Computed values

With r2SCAN+rVV10, we obtain for the etch step F2(g) → F (on a further H) + F (on the site's neighbour Si), with the surface's Si-H parted, which frees HF (the first reaction of F2 near the Si-Si chain bond of (*Si)(*SiH)2SiF) on slab of Si(110) whose top-layer atoms are each capped with one H (in-plane cell area of 1.25 nm²) a change Δp in the outward component of the cell's electric dipole moment from the starting surface to the final state with products adsorbed of -0.31 e Å. Calculations on the etch step (*O)3ZrF + HF(g) + H2O(g) → (*O)2ZrF2···*OH + H2O(g) (HF adding across the Zr-O back bond, with H2O as the proton's relay; Zr in place of the reacting Si atom) on α-cristobalite SiO2(101) with 4.9 single silanols per nm² (1.63 nm² cell) with r2SCAN+rVV10 yield a post-reaction outward dipole of the simulation cell minus that of the pre-reaction surface (any gas-phase product excluded) of -0.24 e Å.